Calculated properties

InP(001) with a Ni₃Sn₄ overlayer / r2SCAN / areal energy density of the interface 0.90 J/m2
AlSb(100)/GaSb(100), lattice match 2 / r2SCAN+rVV10 / E_v(AlSb) - E_v(GaSb) -0.46 eV; vs experiment: the interface of GaSb with AlSb: valence band offset 0.4 eV (GaSb's edge is the higher, 300 K)
TaPt3 on InGaAs2(110) / r2SCAN / areal energy density of the interface 0.86 J/m2
Fm-3m TiC(100) on C2/m In2Ge2O7(010) / r2SCAN+rVV10 / shortest interatomic distance across the interface 2.10 Å / potential step due to the interface dipole -0.47 eV
Fm-3m Ca(100) on I-42d CuPN2(101) / r2SCAN+rVV10 (remark: this method failed a lab check: work of separation) / work per unit area to separate the interface into two free surfaces 3.47 J/m2
hexagonal Co(10-10) on SrHCl(001) / r2SCAN+rVV10 / shortest interatomic distance across the interface 2.35 Å / potential step due to the interface dipole 1.05 eV
Hf₂S(10-10) on SrGa₂Te₄(010) / r2SCAN+rVV10 (remark: this method failed a lab check: work of separation) / work per unit area to separate the interface into two free surfaces 1.05 J/m2
amorphous Si0.8Hf0.2O2 on SiGe / r2SCAN with hybrid band edges (remark: a learned potential made the glass; this method failed its lab check) / conduction band offset (barrier for electrons) 3.393 eV / valence band offset (barrier for holes) 4.682 eV
Al₅C₃N(0001)/BP(111)B / r2SCAN+rVV10 with HSE06 band edges / E_v(Al₅C₃N) - E_v(BP) -1.32 eV / E_c(Al₅C₃N) - E_c(BP) -0.97 eV
IrGe(001)/c-BN(100) / r2SCAN+rVV10 with HSE06 band edges (remark: this method failed a lab check: a barrier's change between two metals on one substrate) / Schottky barrier to the conduction band 3.90 eV / Schottky barrier to the valence band 1.90 eV
β-Al₀.₅In₀.₂₅Ga₁.₂₅O₃/β-AlIn₀.₂₅Ga₀.₇₅O₃ heterostructure on a (010) β-AlIn₀.₂₅Ga₀.₇₅O₃ substrate / a dielectric-dependent hybrid + SOC / E_c(β-AlIn₀.₂₅Ga₀.₇₅O₃) - E_c(β-Al₀.₅In₀.₂₅Ga₁.₂₅O₃) 0.410 eV / theoretical E_g(β-Al₀.₅In₀.₂₅Ga₁.₂₅O₃) 5.191 eV / theoretical E_g(β-AlIn₀.₂₅Ga₀.₇₅O₃) 5.796 eV
RuTe₂(110) on tetragonal ZrO₂(100) / r2SCAN+rVV10 / work per unit area to separate the interface into two free surfaces 0.73 J/m2 / shortest interatomic distance across the interface 1.94 Å / potential step due to the interface dipole 1.48 eV
SiO₂(amorphous)/HfO₂(largely crystalline) with a layer of BaO_x / r2SCAN (remark: a learned potential made the glass) / ΔV_T -1.329 V / additional thickness 3.109 Å / E_form per cation w.r.t. crystalline oxide -1.415 eV
CaMoO₄(001) on hexagonal CdSe(11-20) / r2SCAN+rVV10 / work per unit area to separate the interface into two free surfaces 0.51 J/m2 / shortest interatomic distance across the interface 2.39 Å / potential step due to the interface dipole -0.39 eV
K₂Se(111)/HfSe₃(001) / r2SCAN+rVV10 with HSE06 band edges / E_v(K₂Se) - E_v(HfSe₃) 0.41 eV / E_c(K₂Se) - E_c(HfSe₃) 2.54 eV
AgGaS₂(101) on RuSe₂(100) / r2SCAN+rVV10 / work per unit area to separate the interface into two free surfaces 0.71 J/m2 / shortest interatomic distance across the interface 2.42 Å / potential step due to the interface dipole 0.74 eV
R3m GeTe(11-20) on R-3c LaAlO3(11-20) / r2SCAN+rVV10 / work per unit area to separate the interface into two free surfaces 0.62 J/m2 / shortest interatomic distance across the interface 1.97 Å / potential step due to the interface dipole 0.69 eV
AlF₃(10-14) on FeCo(110) / r2SCAN+rVV10 (remark: this method missed its lab check) / high-frequency relative permittivity ε_∞ of the film normal to the interface 1.99
vertical GaGeTe/SnSe₂ heterostructure of monolayers / r2SCAN+rVV10 (remark: unreliable, as it has next to no gap) / areal binding energy 12.74 meV Å⁻² / vertical distance between the layers 3.586 Å / interface dipole barrier -0.173 eV
PtCoO₂(01-12) on KLuS₂(10-14) / r2SCAN+rVV10 (remark: this method failed a lab check: work of separation) / work per unit area to separate the interface into two free surfaces 0.92 J/m2
LuSi on InP(001) / r2SCAN with HSE06 band edges (remark: this method failed its lab check) / Schottky barrier to the conduction band 0.23 eV / Schottky barrier to the valence band 1.11 eV
Cu₃Au(100) on HfO₂(010) [Pbca] / r2SCAN+rVV10 (remark: this method failed a lab check: work of separation) / work per unit area to separate the interface into two free surfaces 1.66 J/m2
P31c Si3N4(10-10) on P-6m2 WC(10-11) / r2SCAN+rVV10 (remark: this method missed its lab check) / static relative permittivity of the film normal to the interface 7.85
Au(111)/TiSi₂(111) (C49 structure) interface / r2SCAN+rVV10 / reversible work per unit area to separate the interface into two free surfaces 2.21 J/m2 / adhesion energy W_ad (capped at twice the metal's surface energy) 2.21 J/m2 / contact angle 36 degrees / interface distance d_int 1.75 Å